Computed values

When an ultrathin sheet of InSe (double layer, interlayer rotation 180°, Se at the In top site) is calculated with PBE+D3(BJ), the valence band maximum below the vacuum level is 5.66 eV. We ran r2SCAN meta-GGA on an ultrathin sheet of PtSe2 and found that its valence band maximum below the vacuum level is 5.94 eV. When an ultrathin sheet of Sb2Se3 (bilayer, parallel stacking, Se over Sb) is calculated with optB88-vdW, the valence band maximum below the vacuum level is 5.55 eV. We ran DFT-LDA on a sheet of InGaSSe (two layers, turned 180°, S over Se) (remark: doubtful) and found that its valence band maximum below the vacuum level is 5.57 eV. When an ultrathin sheet of AsSbSe2Te (two monolayers stacked with a 180° twist, selenium above selenium) is calculated with r2SCAN meta-GGA (remark: doubtful), the valence band maximum below the vacuum level is 5.50 eV. When a sheet of InS (two layers, turned 180°, S over a hollow) is calculated with r²SCAN+D3(BJ), the valence band maximum below the vacuum level is 6.34 eV. When an ultrathin sheet of MoTe2 (double layer, 180° relative rotation, Te facing a hollow of the other layer) is calculated with HSE06@PBE, the valence band maximum below the vacuum level is 4.95 eV. We ran DFT-LDA on an ultrathin sheet of HgPbTe2 (bilayer, 0° twist, Te atop Te) (remark: doubtful) and found that its valence band maximum below the vacuum level is 5.33 eV. When an ultrathin sheet of CaCl2 is calculated with PBEsol+D3(BJ), the valence band maximum below the vacuum level is 8.23 eV. When an ultrathin sheet of PbSe (two monolayers stacked with a 180° twist, lead above lead) is calculated with HSE06 hybrid DFT (remark: doubtful), the valence band maximum below the vacuum level is 6.41 eV. When a sheet of Sc2SeTe2 (two layers, turned 180°, Te over Se) is calculated with PBE+D3(BJ) (remark: doubtful), the valence band maximum below the vacuum level is 5.32 eV. When an ultrathin sheet of GaSe (untwisted bilayer, Se facing a hollow of the other layer) is calculated with PBE+D3(BJ), the valence band maximum below the vacuum level is 5.46 eV. We ran HSE06 hybrid DFT on an ultrathin sheet of GeC (bilayer, 0° twist, C atop C) and found that its valence band maximum below the vacuum level is 5.10 eV. We ran HSE06@PBE on a sheet of MoSe2 (two layers, parallel, Se over Se) and found that its valence band maximum below the vacuum level is 5.35 eV. When an ultrathin sheet of WS2 (double layer, 180° relative rotation, S facing a hollow of the other layer) is calculated with DFT (PBEsol), the valence band maximum below the vacuum level is 5.32 eV. When a sheet of WO2 (two layers, turned 180°, O over W) is calculated with PBE0@PBE, the valence band maximum below the vacuum level is 6.96 eV. When an ultrathin sheet of ZrNBr (bilayer, parallel stacking, Br over Zr) is calculated with DFT-LDA, the valence band maximum below the vacuum level is 6.42 eV. We ran DFT-LDA on an ultrathin sheet of BiSbS3 (bilayer, parallel stacking, S over Bi) (remark: doubtful) and found that its valence band maximum below the vacuum level is 5.98 eV. We ran DFT-LDA on an ultrathin sheet of BiSbSe2Te and found that its valence band maximum below the vacuum level is 5.82 eV. When an ultrathin sheet of WSe2 is calculated with DFT-LDA, the valence band maximum below the vacuum level is 5.37 eV. We ran DFT-LDA on a sheet of WSSe (remark: doubtful) and found that its valence band maximum below the vacuum level is 5.31 eV. When an ultrathin sheet of ordered AlSe0.5S0.5 (bilayer, parallel stacking, Se over Al) is calculated with PBE+D3(BJ) (remark: doubtful), the valence band maximum below the vacuum level is 5.82 eV. We ran LDA+SOC on a sheet of SiSSe (remark: doubtful) and found that its valence band maximum below the vacuum level is 5.99 eV. When a sheet of BiSbSeTe2 (two layers, turned 180°, Te over Se) is calculated with HSE06 hybrid DFT (remark: doubtful), the valence band maximum below the vacuum level is 4.99 eV.